Calculated properties

1. ThMn2B6 (Immm): r²SCAN largest local moment 2.00 μ_B, saturation magnetisation μ_0M_s 0.00 T, magnitude of the spin polarisation P at the Fermi energy 0.0 %, lowest energy among non-FM spin configurations, referenced to FM -145 meV per magnetic atom
2. cubic NiPdCu₂ (Fm3̄m, #225): r²SCAN (remark: the magnetic order is undecided) largest local moment 0.46 μ_B, saturation magnetisation μ_0M_s 0.00 T, magnitude of the spin polarisation P at the Fermi energy 0.0 %, lowest energy among non-FM spin configurations, referenced to FM -2.5 meV per magnetic atom
3. trigonal YBeI (P3̄m1, #164): GGA-PBE largest local moment 0.05 μ_B, saturation magnetisation μ_0M_s 0.03 T, magnitude of the spin polarisation P at the Fermi energy 25 %, lowest energy among non-FM spin configurations, referenced to FM 3 meV per magnetic atom
4. orthorhombic YCoB₄ (Pbam, #55): r²SCAN largest local moment 0.95 μ_B, saturation magnetisation μ_0M_s 0.00 T, magnitude of the spin polarisation P at the Fermi energy 0.0 %, lowest energy among non-FM spin configurations, referenced to FM -24 meV per magnetic atom
5. hexagonal Sc₃Hf₃OsSb₂ (P6̄2m, #189): r²SCAN (remark: the magnetic order is undecided) largest local moment 0.15 μ_B, saturation magnetisation μ_0M_s 0.09 T, magnitude of the spin polarisation P at the Fermi energy 2 %, lowest energy among non-FM spin configurations, referenced to FM 2 meV per magnetic atom
6. orthorhombic NiSeS (Pmn2₁, #31): r²SCAN largest local moment 1.22 μ_B, saturation magnetisation μ_0M_s 0.00 T, lowest energy among non-FM spin configurations, referenced to FM -136 meV per magnetic atom
7. Ba2CaGa (Cmmm): r²SCAN largest local moment 0.08 μ_B, saturation magnetisation μ_0M_s 0.06 T, magnitude of the spin polarisation P at the Fermi energy 7 %, lowest energy among non-FM spin configurations, referenced to FM 17.1 meV per magnetic atom
8. orthorhombic GdRuAl (Cmcm, #63): r²SCAN largest local moment 7.21 μ_B, saturation magnetisation μ_0M_s 1.41 T, magnitude of the spin polarisation P at the Fermi energy 6 %